Nb1 O8 Si2 Y1 (space group I-4, tetragonal); SevenNet-l3i5 (machine-learned potential); Voigt–Reuss–Hill shear modulus 75.72 GPa; E_VRH 202.7 GPa; second-order elastic constant C11 352.1 GPa; second-order elastic constant C12 172.6 GPa; second-order elastic constant C13 144.9 GPa; second-order elastic constant C33 275.1 GPa
NaCl-type ScAs; MACE-MPA-0 (machine-learned potential); Voigt–Reuss–Hill shear modulus 56.04 GPa; E_VRH 137.3 GPa; second-order elastic constant C11 186.0 GPa; second-order elastic constant C12 31.96 GPa; second-order elastic constant C44 45.22 GPa; Poisson's ratio (Voigt–Reuss–Hill average) 0.225